Crystal  Space group  System  Functional  Result  observed
HfO<sub>8</sub>Ti<sub>2</sub>V  -  slab cut parallel to the (001) plane, thickness ≈ 10 Å, indices referred to the ordered cell, S substituted for the outermost O  r2SCAN meta-GGA  N(E) within ~0.2 eV of E<sub>F</sub> 0.235 states/eV per atom; spin polarization around the Fermi energy 81.46 %; maximum local spin moment 1.527 μ_B  -
yttrium orthovanadate  I4<sub>1</sub>/amd, #141  -  DFT (PBEsol)  average high-frequency dielectric constant 4.319; n<sub>avg</sub> (long-wavelength limit, mean over directions) 2.078; birefringence n<sub>∥</sub> − n<sub>⊥</sub> relative to the optic axis 0.210  refractive index = 1.98 (zircon type, at 589 nm, synthetic), size of the birefringence = 0.2268 (single crystal, at 589 nm, positive uniaxial)
CdNaS<sub>3</sub>Sb  C2/c, #15  (110) facet, 8.5 Å thick film  r2SCAN meta-GGA  surface energy γ 0.38 J/m2  -
AgSc<sub>6</sub>Te<sub>2</sub>  P-62m, #189  (10-10) facet, 6.7 Å thick film  PET-OMat-S (machine-learned potential)  surface energy γ 0.78 J/m2  -